Computed values

L12 ScRh₃ (311) surface, film thickness 4.7 Å by DFT-PBEsol => surface energy σ 2.47 J/m^2
alpha-Ga2O3 (R-3c), (0001) surface, 9.0 Å film by DFT (LDA) => surface energy σ 1.56 J/m^2
monoclinic Y₂Pt₆Al (001) surface (C2/m), film thickness 6.0 Å by r2SCAN+SOC (remark: doubtful: it includes the strain energy of another functional's geometry) => surface energy σ 0.98 J/m^2
tetragonal V₃Ru₂ (110) surface (P4/mmm), film thickness 6.3 Å by MACE-MPA-0 (machine-learned potential) => surface energy σ 2.26 J/m^2
monoclinic SnBiSe₃ (010) surface (P2₁/m), film thickness 4.0 Å by DFT-PBEsol => surface energy σ 0.32 J/m^2
monoclinic La₂NiTiO₆ (010) surface (P2₁/c), film thickness 8.3 Å by DFT-HSE06 => surface energy σ 1.14 J/m^2
monoclinic CaTiF₆ (100) surface (C2/m), film thickness 4.1 Å by DFT-HSE06 => surface energy σ 0.36 J/m^2
rhombohedral MgPb₃S₄ (112̄0) surface (R3̄m), film thickness 10.1 Å by DFT (LDA) (remark: doubtful: it includes the strain energy of another functional's geometry) => surface energy σ 0.64 J/m^2